Crystal; Symmetry; System; Method; Mean distance to the nearest neighbour [Å]; Distance between the film's outermost nuclei [Å]; Shortest distance between two atoms [Å]
MnCo; Pm-3m; (110) surface, 4.0 Å film; PBEsol; 2.343; 2.067; 2.343